Simulation summary

Mg₃MnO₂(BO₃)₂ (C2/m, #12) | r²SCAN+U | B/G ratio: 1.95 | speed of longitudinal sound waves: 8.65 km/s | transverse wave speed cT: 4.77 km/s | Debye-averaged speed of sound: 5.32 km/s | Debye temp.: 752 K | minimum lattice thermal conductivity κ_min: 2.3 W m⁻¹ K⁻¹
barium gold aluminum germanide (BaAuAlGe₂) (I4mm, #107) | r2SCAN | Ba 5p electron count per atom (filled states): 6.0 | centre of gravity of the occupied Ba 5p states with respect to the Fermi energy: -13.42 eV | Au 5d electron count per atom (filled states): 9.6 | centre of gravity of the occupied Au 5d states with respect to the Fermi energy: -5.05 eV | Al 3p electron count per atom (filled states): 2.3 | centre of gravity of the occupied Al 3p states with respect to the Fermi energy: -3.60 eV
yttrium hafnium silicide (Y₂HfSi₂) (P4/mbm, #127) | r2SCAN | magnetization: 0.15 T | P(EF): 6 %
SrBiSbO₆ (P3̄1c, #163) | r²SCAN shifted to the HSE06 gap | refractive index n (λ → ∞): 1.91 | high-frequency dielectric constant: 3.64 | optical constant n at 589 nm: 1.96 | Δn (long-wavelength limit): 0.089 | optical anisotropy Δn (589 nm): 0.099 | Abbe value: 22
Ca2MgIrO6 (P21/c) | HSE06 | computed minimum direct band gap: 1.63 eV
Ca₅Zn₃ intermetallic (P4/mmm, #123) | r2SCAN | Bader partial charge averaged over Ca sites: 1.18 e | Bader partial charge averaged over Zn sites: -1.96 e
CeGa2Al2 (I4/mmm) | r2SCAN | bulk resistivity times mean free path along the axis where the product is largest: 14.9 ×10⁻¹⁶ Ω m² | spin polarisation of the current: -7 %
Y₅Ga₂Bi₂ intermetallic (Cmce, #64) | r²SCAN+rVV10 | Bader partial charge averaged over Y sites: 1.55 e | Bader partial charge averaged over Ga sites: -2.07 e | Bader partial charge averaged over Bi sites: -1.81 e
BaPdPtAl₅ intermetallic (Imm2, #44) | r2SCAN | electronic density of states N(EF) with SO coupling: 0.29 per eV per atom
Sc₆Ru₅Sn intermetallic (Immm, #71) | r2SCAN | 3d-projected local density of states at the Fermi level per eV per scandium atom: 0.21 | 4d-projected local density of states at the Fermi level per eV per ruthenium atom: 0.23 | 5s-projected local density of states at the Fermi level per eV per tin atom: 0.036 | 5p-projected local density of states at the Fermi level per eV per tin atom: 0.30
Sc₂Rh₃In intermetallic (P3̄m1, #164) | r2SCAN | computed E_gap: 0.00 eV
La₆CN₂F₃ (C2/m, #12) | r2SCAN | La 5d electron count per atom (filled states): 1.8 | centre of gravity of the occupied La 5d states with respect to the Fermi energy: -2.31 eV | La 4f electron count per atom (filled states): 0.2 | centre of gravity of the occupied La 4f states with respect to the Fermi energy: -2.37 eV | C 2p electron count per atom (filled states): 3.0 | centre of gravity of the occupied C 2p states with respect to the Fermi energy: -1.95 eV
barium calcium protactinium oxide (Ba₄CaPa₃O₁₂) (Im3̄m, #229) | r2SCAN | magnetization M: 0.02 μB/atom
barium titanium oxide (Ba₃Ti₂O₆) (I4/mmm, #139) | r²SCAN+U | CIE L*: 45 | a* value: -1 | CIELAB b*: 1 | chroma in the CIE L*a*b* colour space: 1
zirconium antimonide (ZrSb) (Cmcm, #63) | r2SCAN | Bader volume averaged over Zr sites: 17.3 Å³ | Bader volume averaged over Sb sites: 30.2 Å³
DyTmO₂(CN₂) (P3m1, #156) | r2SCAN | volume: 13.5 Å3/atom